Computed values

[DFT (PBE)] (100)-oriented rutile stannic oxide surface, 9.6 Å slab: electron affinity χ = 6.51 eV; vs expt.: SnO2 (P42/mnm): electron affinity 4.8 eV
[HSEsol] (11-20)-oriented CuPt-ordered Ga2PAs surface, 3.9 Å slab: electron affinity χ = 3.51 eV
[r2SCAN meta-GGA] Al2AsN (Cm), (010) surface, 7.1 Å film: electron affinity χ = 3.69 eV
[HSE06@PBE] HfZrSe4 (C2/m), sheet, 1 layer: electron affinity χ = 4.72 eV
[DFT (PBE)] AgBiCl4, sheet: electron affinity χ = 4.51 eV
[revTPSS] (0001)-oriented corundum-type rhodium sesquioxide surface, 7.0 Å slab: electron affinity χ = 4.39 eV
[DFT (PBEsol)] diamond cubic Si (Fd-3m), (001) surface, 5.4 Å film, hydrogen-capped: electron affinity χ = 3.45 eV
[r2SCAN+D4] (110)-oriented Mg3ZnO4 surface (P4/mmm, #123), 8.5 Å slab: electron affinity χ = 1.87 eV
[B3LYP] Mg3Zn2O5 (I4/mmm), (110) surface, 4.2 Å film: electron affinity χ = 2.09 eV
[HSE06@PBE] HfZrO4 (I41/a), (110) surface, 3.6 Å film: electron affinity χ = 1.73 eV
[PBE0@PBE] CsMgCl3, (11-20) film, about 7 Å thick (on the ordered crystal's own axes), with H for the outermost Cl: electron affinity χ = 0.68 eV
[HSE06 hybrid DFT] (10-10)-oriented hexagonal indium(III) nitride surface, 12.4 Å slab: electron affinity χ = 4.87 eV; vs expt.: InN (P63mc): electron affinity 5.8 eV (approximate)